First-principles data

Formula; Space group; Case; Functional; Remark; Result
non-crystalline Ga-Zn oxide of metal composition Ga:Zn = 2:1; -; "Ga atom (bonded to 4 O; 3.97 Å from the defect) at interstitial H (charge -1; as a hydroxyl; nearest metals Ga at 2.4 Å, Zn at 2.5 Å, Zn at 3.1 Å, Ga at 3.1 Å and Zn at 3.2 Å)"; DFT (r2SCAN); "not checked against measurements; a learned potential made the glass; it may ionize in a larger cell; metals trap two of the electrons; without the cell's charged background, about 0.2 eV higher per unit of positive charge; with the core hole its sign may differ"; "Ga 1s XPS binding energy shift (initial-state approximation) referenced to the mean of all Ga sites in the defect-free film 0.25 eV; initial-state chemical shift of the Ga 1s XPS binding energy from the same atom's defect-free value -0.16 eV"
cassiterite (SnO2); -; Zn_Sn defect, charge +1, spin 3/2, about Cs symmetry, nucleus: O with 2 Sn at 2.15 to 2.16 Å and 1 Zn at 2.36 Å, with the most spin, mean of 2 alike; hybrid DFT (HSE06); a lower, rearranged state exists; p-orbital spin population in the atom's PAW sphere 0.734 electrons
Zn at the coincidence interface of Mo(110) with two sheets of graphene; -; one solute atom per 1.12 nm², matched at 16:22 surface cells, rotated by 6.2°, graphene strained by -0.1% and -2.6%; RPBE+D4; "the same calculation in r2SCAN missed its lab check; an idealized interface, with no sites tried inside the graphene; its dispersion energy is unsure; its electronic state is unsure"; W_sep(with solute) − W_sep(clean) per solute atom (Rice-Wang, solute on the graphene fracture surface) 1.31 eV
HfS2 (P-3m1) with Re on 2.08% of the Hf sites (3.1×10²⁰ cm⁻³); -; bulk layered crystal, periodic array of neutral dopants, at the undoped r2SCAN+rVV10 lattice, no spin-orbit coupling; r2SCAN on r2SCAN+rVV10 geometries; "not checked against measurements; the conduction band edge is ill-defined"; "spin-down (minority) shift on doping of the lowest branch of the split conduction band edge -0.139 eV; spectral weight of the lowest minority-spin CBM-derived level 45 %; shift due to doping of the second-lowest minority-spin level arising from the splitting of the conduction band minimum (CBM) 0.051 eV; CBM spectral weight in the second lowest of its split levels (minority spin) 49 %"
alpha-cristobalite SiO2 (101) surface carrying 4.9 × 10¹⁴ single silanols/cm²; -; "band of the O-H stretch of hydrogen-bonded OH bonded to Ge (the lower in wavenumber of 2 such; one mode per cell) at the reacting site after the step Ge-O-H* + Hf(NMe2)4 → Ge-O-Hf(NMe2)3* + HNMe2 (earlier: GeCl4 binds at O-H and loses Cl as HCl, then H2O replaces the grafted group's Cl with OH, releasing HCl (three times)), cell area 1.6 nm²"; DFT-PBEsol; "not checked against measurements; the product may have lower forms; rough, from few k-points"; in-plane IR intensity per cell (x + y) 1200 km/mol
Ba5Sn4O13 in the Ruddlesden-Popper structure; -; σ = 0, SG I4/mmm, aristotype RP axes with a ≤ b, single-domain, T = 0 K, constant strain; DFT (LDA); not checked against measurements; "b-axis large-signal dielectric constant κ for a ±1 MV/cm field swing 20.6; induced polarization ΔP along b at E = 1 MV/cm 1.74 μC cm⁻²; b-axis energy storage density (ESD) at 1 MV/cm 0.87 J/cm³"
substitutional hafnium (Hf_In) near the interface in an amorphous HfO2-on-In3GaZn2O8 stack, both layers amorphous; -; 2.4 Å deep in the a-In3GaZn2O8 layer measured from interface 1, bonded to 6 O; DFT (r2SCAN); "one site in one model; shallow levels aren't counted"; stable charge state across the a-In3GaZn2O8 band gap 1 e
non-crystalline Zr2Al2O7; -; reaction Al-O + H2 → Al-H + H-O of one molecule with one Al-O bond, min. found across such bonds; rev-vdW-DF2 on r2SCAN+rVV10 geometries; "the same calculation in r2SCAN+rVV10 missed its lab check on reaction energies; a learned potential made the glass; the search is unsure in glasses with a metal"; ΔEr with respect to the isolated gas molecule and the empty glass host (exothermic if < 0) 0.90 eV
Ni(Me-amd)2 adsorbed on Ni/Si-terminated NiSi(010) (axes b < a < c); -; Me-amd: N,N'-dimethylacetamidinate; rev-vdW-DF2; "this method missed its lab check on binding energies; the surface itself rearranges; some starts fell apart, so it may be short-lived"; "Gibbs adsorption energy within the harmonic approximation at 200 °C and 10 Pa -3.17 eV; Gibbs adsorption energy within the harmonic approximation at 300 °C and 10 Pa -2.81 eV; Gibbs adsorption energy within the harmonic approximation at 400 °C and 10 Pa -2.45 eV"
wurtzite AlN; P6_3mc; O_N-O_N, charge -1, spin 1/2, about C1 symmetry, nucleus: O with 3 Al at 1.79 to 1.85 Å, part of the defect, 3.8 Å from the atom with the most spin; hybrid DFT (HSE06); this charge is never the stable one; "quadrupolar coupling constant χ of oxygen-17 3.03 MHz; nuclear quadrupole coupling asymmetry η 0.21; atomic spin population (Voronoi partitioning) 0.002 electrons; spin-up minus spin-down s occupation in the atom's PAW sphere 0.001 electrons"
dissociation of adsorbed Al(CH3CH(CH2)CH3)(CH2CHCH2) into adsorbed Al(CH3CH(CH2)CH3) and CH2CHCH2 on Al-terminated Ni2Al3(10-11); -; -; harmonic transition-state theory on optB88-vdW//rev-vdW-DF2; "the same calculation in rev-vdW-DF2 missed its lab check on barriers; the saddle has no imaginary mode on a rigid slab; the barrier may be too low, as DFT didn't follow the whole path"; "log10 of the forward rate constant in s⁻¹ at 200 °C 11.5; log10 of the forward rate constant in s⁻¹ at 300 °C 11.6; log10 of the forward rate constant in s⁻¹ at 400 °C 11.7; log10 of the reverse rate constant in s⁻¹ at 300 °C, per site at unit coverages 5.7"
cubic InAs; F-43m; Mg_i defect, charge state +2, free-carrier scattering neglected, defect concentration 1 × 10²⁰ cm⁻³; PBEsol (partly with r2SCAN force constants) + T-matrix and Boltzmann transport; "the same calculation in r2SCAN missed its lab check on dopants that give free carriers; the defect's scattering is probably a little low; the host's gap nearly or wholly closes in this functional"; "phonon thermal conductivity at 300 K with mean free paths limited to 20 nm by boundary scattering 2.42 W m-1 K-1; phonon thermal conductivity at 300 K with mean free paths limited to 100 nm by boundary scattering 4.73 W m-1 K-1; phonon thermal conductivity at 300 K with mean free paths limited to 1000 nm by boundary scattering 9.23 W m-1 K-1"